Simulation summary

r²SCAN run on Co₃S₄ (cobalt(II,III) sulfide) (No. 141), neutral nitrogen at an interstitial site, 28-atom supercell, Co-rich conditions (remark: doubtful: it includes the strain energy of another functional's geometry) finished: formation energy = 2.1 eV
MACE-MPA-0 (machine-learned potential) run on C₃Nb₂Ta (No. 71), (010) facet, film thickness 4.4 Å finished: surface energy = 1.8 J/m²
LDA run on MnNiO₂ (No. 123), (110) facet, film thickness 8.7 Å (remark: not the ground state; doubtful: it includes the strain energy of another functional's geometry) finished: surface energy = 1.1 J/m²
GGA-PBEsol run on Al4PAs2Sb (Pmm2), Se substituting for P, 1 in 4 finished: substitution energy = 0.6 eV
PBE+D3(BJ) run on BiSbTe₂ (No. 156), indium on the antimony site (site 3 of 3), substitution level 1/9 (remark: doubtful) finished: substitution energy = 0.5 eV
r²SCAN run on chalcopyrite zinc germanium diarsenide, neutral antisite arsenic on the germanium sublattice, 32-atom simulation cell, with respect to the elemental phases (remark: doubtful: it includes the strain energy of another functional's geometry) finished: formation energy = 1.1 eV
MS2 run on HLi₄P (No. 88), (001) facet, film thickness 9.0 Å (remark: doubtful: it includes the strain energy of another functional's geometry) finished: surface energy = 0.7 J/m²
PBE+D3(BJ) run on α-tin(II) oxide, two-dimensional (2D) nanosheet, 5L finished: cleavage energy = 0.6 J/m²